- strontium palladium iridium oxide (SrPdIrO₆) (No. 163): DFT-r2SCAN (remark: without LO-TO splitting) ω_max(Γ) 699 cm-1
- MgGeB₂O₆ (No. 15): DFT-r2SCAN (remark: without LO-TO splitting) ω_max(Γ) 1152 cm-1
- barium gallate (No. 182): DFT-r2SCAN (remark: has imaginary modes; without LO-TO splitting) ω_max(Γ) 874 cm-1
- strontium gallium iridium oxide (SrGaIrO₅) (No. 15): DFT-r2SCAN (remark: without LO-TO splitting) ω_max(Γ) 767 cm-1
- manganese dihydrogen pyrophosphate (No. 15): r²SCAN+U (remark: without LO-TO splitting) ω_max(Γ) 2869 cm-1
- MgSO3·6H2O (R3): r²SCAN+rVV10 (remark: without LO-TO splitting) ω_max(Γ) 3489 cm-1
- Y2MnO2Se2 (P-4m2): DFT-r2SCAN (remark: without LO-TO splitting) ω_max(Γ) 537 cm-1
- FeGe(BO₃)₂ (No. 2): r²SCAN+U (remark: without LO-TO splitting) ω_max(Γ) 1252 cm-1